Calculated properties

[r²SCAN with HSE06 band edges] WGe2 on BP(001) (remark: this method failed a lab check: a barrier's change between two contacts on one III–V crystal; this method failed a lab check: a barrier's change between two nitrides or other such compounds on Si or Ge): Ec − EF at the interface = 1.67 eV, EF − Ev at the interface = 0.28 eV
[a dielectric-dependent hybrid+SOC] interface of β-(Al0.25Ga0.75)2O3 with β-(Al0.75In0.25)2O3 on β-(Al0.25Ga0.75)2O3(001): CBO (second layer − the first layer) = 0.346 eV, computed band gap Eg of the first layer = 5.547 eV, computed band gap Eg of the second layer = 6.140 eV
[a dielectric-dependent hybrid+SOC] interface of β-(Al0.75In0.25)2O3 with β-Al0.75In0.25GaO3 on β-Ga2O3(001) (remark: this method failed a lab check: barrier for holes): VBO (first layer − the second layer) = -0.210 eV
[r²SCAN+rVV10 with HSE06 band edges] Pnma Ni2Si(001) on P42/mnm TiO2(100) (remark: this method failed a lab check: a barrier's change between two metals on one substrate): Ec − EF at the interface = 0.47 eV, EF − Ev at the interface = 2.90 eV
[r²SCAN+rVV10] TaB2(0001) on a Li2CeP2(0001) substrate (remark: this method failed a lab check: work of separation): work of interfacial separation = 2.13 J m⁻²
[r²SCAN with HSE06 band edges] film of NiGa on Ge(100) (remark: this method failed its lab check): Ec − EF at the interface = 0.60 eV, EF − Ev at the interface = 0.05 eV
[r²SCAN+rVV10] Ca(111) on a Li2CeN2(0001) substrate (remark: this method failed a lab check: work of separation): work of interfacial separation = 0.34 J m⁻²
[r²SCAN+rVV10] Ba3SnO(111) on an Ag3PS4(010) substrate (remark: this method failed a lab check: work of separation): work of interfacial separation = 1.51 J m⁻²
[r²SCAN+rVV10] HfS2 monolayer in contact with Pb(100): ideal work of separation (unrelaxed) = 0.425 J m⁻², interfacial spacing = 3.094 Å, contact work function = 3.973 eV, vacuum level shift on adding the 2D layer = 1.120 eV
[r²SCAN+rVV10] SrMoO4(112) on a SiO2(110) (I-42d) substrate: work of interfacial separation = 1.11 J m⁻², shortest nearest-neighbour distance across the interface = 1.63 Å, interface dipole potential = -0.53 eV
[r²SCAN+rVV10] MgBe2N2(10-11) on a La2SiO5(10-1) substrate: work of interfacial separation = 1.30 J m⁻², shortest nearest-neighbour distance across the interface = 1.65 Å, interface dipole potential = 0.53 eV
[HSE06+SOC] interface of AlAsP (P content 81.25%) with InAlAs (In content 43.75%) on Al0.0625Ga0.9375As(001): CBO (second layer − the first layer) = 0.476 eV, VBO (first layer − the second layer) = -0.661 eV, computed band gap Eg of the first layer = 1.853 eV, computed band gap Eg of the second layer = 1.668 eV
[r²SCAN+rVV10] YAg(110) on a TaB2(10-11) substrate: work of interfacial separation = 2.82 J m⁻², shortest nearest-neighbour distance across the interface = 2.40 Å, ΔΦ (film relative to the substrate) = -1.04 eV
[r²SCAN with HSE06 band edges] film of EuSi2 on Si(100), with P segregation (remark: this method failed its lab check): Ec − EF at the interface = 0.43 eV, EF − Ev at the interface = 0.69 eV
[r2SCAN] film of Ti2In5 on diamond(100): interfacial energy = 3.63 J m⁻²
[r²SCAN+rVV10] fcc Co(111) on a WC(11-20) substrate: work of interfacial separation = 4.51 J m⁻², shortest nearest-neighbour distance across the interface = 1.91 Å, ΔΦ (film relative to the substrate) = 0.37 eV